First-principles data

| crystal | space group | case | functional | remark | specific surface energy [J/m^2] |
|---|---|---|---|---|---|
| rhombohedral lanthanum tungsten nitride(10-14) slab | - | - | r2SCAN | - | 1.54 |
| AgCd2AlTe4(001) slab | I-42m | - | r2SCAN+rVV10 | - | 0.44 |
| pyrite-type zinc diselenide(100) slab | Pa-3 | - | r2SCAN | - | 0.26 |
| gallium monosulfide (GaS) | R3m | (0001) slab | r2SCAN+D4 | - | 0.13 |
| Fe3Al | Fm-3m | (100) surface | r2SCAN | - | 2.19 |
| AgHg2AlSe4 | I-42m | (101) surface | r2SCAN | perhaps lowered by a distortion | 0.23 |
| trimanganese silicide (Mn3Si) | Pm-3n | (211) slab | r2SCAN | - | 1.32 |
| CaP2 | I4122 | (211) surface | r2SCAN | perhaps lowered by a distortion | 0.42 |
| Ag6Zn7(10-14) slab | R-3m | - | r2SCAN | - | 1.05 |
| sulvanite-type copper tantalum selenide(100) slab | - | - | r2SCAN+rVV10 | - | 0.60 |
| Ti3GeC(010) slab | Cmcm | - | r2SCAN | - | 2.06 |
| KBa2LaF8(213) slab | I4/mmm | - | r2SCAN | - | 0.48 |